Calculated properties

charge-compensated Be-doped tetragonal HfO<sub>2</sub> (P42/nmc) with Be on 3.12% of cation sites and vacancies on 1.56% of O sites (Hf<sub>31</sub>BeO<sub>63</sub> SQS supercell, one configuration, matched to the polar phase's (111) plane at 0% biaxial strain, own lowest-energy orientation) was studied in HSE06 on r²SCAN+rVV10 geometries (remark: not checked against measurements; the tetragonal cell is distorted, and is tetragonal only on average), where its highest filled level relative to the polar Pca21 film's (aligned at the anions) equals -0.14 eV and its lowest empty level relative to the polar Pca21 film's (aligned at the anions) equals 0.62 eV.
Within HSE06 on r²SCAN+rVV10 geometries, tetragonal (P42/nmc) HfO2 with uncompensated vacancies on 3.12% of the O sites (clamped to the polar phase's (001) plane at -2% biaxial strain, in its own lowest orientation, Hf32O62 cell) (remark: not checked against measurements) is found to have a highest filled level relative to the polar Pca21 film's (aligned at the anions) of 0.36 eV and a lowest empty level relative to the polar Pca21 film's (aligned at the anions) of 0.28 eV.
P42/nmc tetragonal HfO<sub>2</sub> containing 6.25% tin on the metal sites (Hf<sub>30</sub>Sn<sub>2</sub>O<sub>64</sub> SQS supercell, one configuration, matched to the polar phase's (111) plane at 0% biaxial strain, own lowest-energy orientation) was studied in HSE06 on r²SCAN+rVV10 geometries (remark: not checked against measurements), where its highest filled level relative to the polar Pca21 film's (aligned at the anions) equals -0.11 eV and its lowest empty level relative to the polar Pca21 film's (aligned at the anions) equals 0.25 eV.
polar Pca2₁ ZrO<sub>2</sub> containing La on 6.25% of cation sites together with compensating O-site vacancies on 1.56% of O sites (Zr<sub>30</sub>La<sub>2</sub>O<sub>63</sub> SQS supercell, one configuration, matched to the polar phase's (001) plane at -3% biaxial strain, own lowest-energy orientation) was studied in HSE06 on r²SCAN+rVV10 geometries (remark: not checked against measurements), where its highest filled level relative to the polar Pca21 film's (aligned at the anions) equals -0.11 eV and its lowest empty level relative to the polar Pca21 film's (aligned at the anions) equals -0.19 eV.